According to r²SCAN ΔSCF on r²SCAN+rVV10 geometries, a C atom (bonded to 3 F and C; one of 2 alike) of intact adsorbed hexafluoroacetylacetone (enol) on HfO2(001) (monoclinic, aminated, 3.8 bridging NH2 + 3.8 bridging OH per nm²) (at a coverage of 0.95/nm²) (remark: its lab check passed, but had no case like this; the surface is metastable, as it has a lower form; at best metastable, as a reacted form is lower; a bond of the surface opens) has a core-level C 1s binding energy (from the vacuum level of the adsorbate-free surface, calibrated to one measured line) of 296.38 eV. According to r²SCAN ΔSCF on r²SCAN+rVV10 geometries, a C atom (in C3H6O2; bonded to 2 H and 2 C) of reacted EtCOOH (turned into C4H9O2 (with CH3 from the slab, on Si)) on amorphous SiO2 terminated with 2.1 OSiMe3 and 2.1 OH per nm² (at a coverage of 0.69/nm²) (remark: its lab check passed, but had no case like this; one small patch, and a learned potential made the glass; the surface is metastable, as it has a lower form; other products may be lower) has a core-level C 1s binding energy (from the vacuum level of the adsorbate-free surface, calibrated to one measured line) of 289.58 eV. At the HSE06 ΔSCF on r²SCAN+rVV10 geometries level, a C atom (in a molecule with no bond to the surface; bonded to N and 3 C; one of 2 alike) of intact adsorbed Mo(NtBu)2(NMe2)2 on hydroxylated (0001) surface of α-Al2O3 with a bridging OH density of 15.3 nm⁻² (at a coverage of 0.73/nm²) (remark: its lab check passed, but had no case like this) shows a core-level C 1s binding energy (from the vacuum level of the adsorbate-free surface, calibrated to one measured line) of 290.46 eV.